Computed values

We ran r²SCAN on Ba (space group I4/mmm, tetragonal) and found that its density of states N(E) averaged over approximately EF ± 0.4 eV is 1.410 states/eV per atom, its G_Hill is 6.16 GPa, its Hill-averaged Young's modulus is 14.84 GPa, its energy relative to bcc is -4.46 meV/atom and its Poisson's ratio (Hill) is 0.206. Measurements on Ba (bcc, Im-3m) find a shear modulus of 4.86 GPa (298 K, annealed), a Young's modulus of 12.7 GPa and a Poisson's ratio of 0.28 (polycrystal, derived from measured elastic moduli).
We ran PBEsol on PtPd2Ni5Si8 (space group Pm) (-4.5% biaxial strain in the (100) plane) and found that its density of states N(E) averaged over approximately EF ± 0.4 eV is 0.279 states/eV per atom, its total energy per atom referenced to zero strain is 47.76 meV/atom and its direction-averaged in-plane stress σip (positive for tension) is -12.22 GPa.
When Fe (space group I4/mmm, tetragonal) (+2.4% biaxial strain in the (001) plane) is calculated with PBE, the density of states N(E) averaged over approximately EF ± 0.4 eV is 1.453 states/eV per atom, the frequency of the highest optical mode at Γ in the computed cell is 252.5 1/cm, the largest local spin magnetic moment μ_spin is 1.596 μ_B, the total energy per atom referenced to zero strain is 17.65 meV/atom and the direction-averaged in-plane stress σip (positive for tension) is 10.31 GPa. Experiment gives unstrained Fe (γ (fcc)) an ordered moment of 0.7 μB (for Fe, precipitates in fcc copper, 1.5-4.6 K, neutron diffraction).
We ran PBE on TiW3Al2C2 (space group P-3m1) (P-3m1 order with 17% unlike pairs) and found that its density of states N(E) averaged over approximately EF ± 0.4 eV is 0.453 states/eV per atom.
We ran LAK on Sn2AlGaMn2 (space group P4mm, tetragonal) (spins alternating (110) planes) and found that its density of states N(E) averaged over approximately EF ± 0.4 eV is 0.474 states/eV per atom and its largest local spin magnetic moment μ_spin is 3.360 μ_B.
When W3NbS8 (space group Pmm2, orthorhombic) is calculated with r2SCAN+rVV10, the density of states N(E) averaged over approximately EF ± 0.4 eV is 0.246 states/eV per atom.
We ran PBEsol on FeKF3 (space group P4/mmm, tetragonal) (at 1.5 GPa) and found that its density of states N(E) averaged over approximately EF ± 0.4 eV is 0.659 states/eV per atom and its largest local spin magnetic moment μ_spin is 3.606 μ_B. Measurements on FeKF3 (perovskite, Pm-3m) at ambient pressure find an ordered moment of 4.4 μB (for Fe, neutron diffraction).
When Al3B3N4As2 (space group Amm2) is calculated with PBE+D3(BJ) (remark: doubtful), the density of states N(E) averaged over approximately EF ± 0.4 eV is 0.200 states/eV per atom.
We ran optB86b-vdW on ZrWB4 (space group P-6m2) (on the lattice of NbWB4) and found that its density of states N(E) averaged over approximately EF ± 0.4 eV is 0.185 states/eV per atom.
When Co3N4 (space group Fd-3m, cubic) (on the lattice of Co3O4) is calculated with WC (remark: doubtful), the density of states N(E) averaged over approximately EF ± 0.4 eV is 0.837 states/eV per atom.
When RuTiSi (space group Pnma, orthorhombic) is calculated with TPSS, the density of states N(E) averaged over approximately EF ± 0.4 eV is 0.566 states/eV per atom.
We ran vdW-DF-cx on Co2CuO2S2 (space group Imma, orthorhombic) (+1% uniaxial strain along [001]) (remark: doubtful) and found that its density of states N(E) averaged over approximately EF ± 0.4 eV is 0.565 states/eV per atom.
We ran LDA on MnVRbO6 (space group Imma, orthorhombic) (+2.25% biaxial strain in the (100) plane) and found that its density of states N(E) averaged over approximately EF ± 0.4 eV is 0.439 states/eV per atom, its spin polarization near EF is 70.88 %, its largest local spin magnetic moment μ_spin is 0.797 μ_B, its total energy per atom referenced to zero strain is 10.88 meV/atom and its direction-averaged in-plane stress σip (positive for tension) is 6.137 GPa.
We ran PBEsol on Ge2S3Te (space group Ima2, orthorhombic) and found that its density of states N(E) averaged over approximately EF ± 0.4 eV is 0.343 states/eV per atom.
We ran AM05 on Ta5Nb5Si6 (space group I-4) (+2.4% biaxial strain in the (001) plane, other dimensions held) and found that its density of states N(E) averaged over approximately EF ± 0.4 eV is 0.420 states/eV per atom.
When Sn (space group Pm-3m) is calculated with WC, the density of states N(E) averaged over approximately EF ± 0.4 eV is 0.554 states/eV per atom.
When Zr3O (space group R32, rhombohedral) (-3% uniaxial strain along [11-20], other dimensions held) is calculated with LDA, the density of states N(E) averaged over approximately EF ± 0.4 eV is 0.630 states/eV per atom, the total energy per atom referenced to zero strain is 11.58 meV/atom and the uniaxial stress (+ tensile, − compressive) is -7.246 GPa.
When YBa2Cu3O7 (space group Pmmm) (-4.5% biaxial strain in the (010) plane, other dimensions held) is calculated with r2SCAN+rVV10, the density of states N(E) averaged over approximately EF ± 0.4 eV is 0.231 states/eV per atom.
When Ni6PtCo3Fe2 (space group Pm, monoclinic) is calculated with r²SCAN, the density of states N(E) averaged over approximately EF ± 0.4 eV is 0.835 states/eV per atom, the spin polarization near EF is -65.20 % and the largest local spin magnetic moment μ_spin is 3.039 μ_B.
We ran rev-vdW-DF2 on MoWNb2S8 (space group P-6m2, hexagonal) (+0.5% uniaxial strain along [11-20]) (remark: doubtful) and found that its density of states N(E) averaged over approximately EF ± 0.4 eV is 0.362 states/eV per atom.
When Ti2ZrHfSe8 (space group Pmm2, orthorhombic) (+2% biaxial strain in the (001) plane, other dimensions held) is calculated with GFN1-xTB (tight binding) (remark: doubtful: the average over energy may be far from the value at the Fermi level itself, and can even change the other way), the density of states N(E) averaged over approximately EF ± 0.4 eV is 0.965 states/eV per atom.
We ran PBE on In4AgNi6Pd (space group Pmm2, orthorhombic) (+0.75% biaxial strain in the (001) plane) and found that its density of states N(E) averaged over approximately EF ± 0.4 eV is 0.754 states/eV per atom, its total energy per atom referenced to zero strain is 1.062 meV/atom and its direction-averaged in-plane stress σip (positive for tension) is 1.216 GPa.
We ran r²SCAN on Ni3La (space group R-3m, rhombohedral) (+1% biaxial strain in the (0001) plane) (remark: doubtful) and found that its density of states N(E) averaged over approximately EF ± 0.4 eV is 0.776 states/eV per atom.
We ran GFN1-xTB (tight binding) on Mo2Si5C7 (space group R3m, rhombohedral) (+1% biaxial strain in the (0001) plane) and found that its density of states N(E) averaged over approximately EF ± 0.4 eV is 0.287 states/eV per atom.
When Ni3Pt (space group R-3m, rhombohedral) (no spin) is calculated with r²SCAN (remark: doubtful), the density of states N(E) averaged over approximately EF ± 0.4 eV is 1.880 states/eV per atom.
We ran PBEsol on InCu3Sr2O7 (space group Pmmm, orthorhombic) (at 8 GPa) and found that its density of states N(E) averaged over approximately EF ± 0.4 eV is 0.262 states/eV per atom.
We ran PBEsol on WTeReSe9 (space group P3m1) and found that its density of states N(E) averaged over approximately EF ± 0.4 eV is 0.482 states/eV per atom.
When Pb4ZnSe4S4 (space group R3m, rhombohedral) is calculated with PBE, the density of states N(E) averaged over approximately EF ± 0.4 eV is 0.493 states/eV per atom.
When W3NbS7Se (space group P3m1, trigonal) (+1.6% uniaxial strain along [11-20]) is calculated with LAK, the density of states N(E) averaged over approximately EF ± 0.4 eV is 0.201 states/eV per atom.
We ran LAK on TaNbVN3 (space group P-6m2) (P-6m2 order with 0% unlike pairs) and found that its density of states N(E) averaged over approximately EF ± 0.4 eV is 0.113 states/eV per atom.
When NiCo2FeGe8 (space group P4/mmm, tetragonal) (at 4 GPa) is calculated with PBEsol (remark: doubtful), the density of states N(E) averaged over approximately EF ± 0.4 eV is 0.482 states/eV per atom.
We ran PBE on Nb5TaTiN7 (space group I4mm, tetragonal) (+3.6% shear strain between [001] and [100]) and found that its density of states N(E) averaged over approximately EF ± 0.4 eV is 0.454 states/eV per atom, its total energy per atom referenced to zero strain is 3.569 meV/atom and its tangential stress is 3.061 GPa.